Calculated properties

RPBE-D3//r2SCAN+rVV10 predicts that (2,4-dimethylpentadienyl)(ethylcyclopentadienyl)ruthenium adsorbed on α-cristobalite SiO2(101) with 4.9 single silanols per nm² (non-dissociative adsorption, θ = 0.61 nm⁻²) (remark: the same calculation in r2SCAN+rVV10 missed its lab check) has an adsorption energy (negative if bound) of -0.98 eV.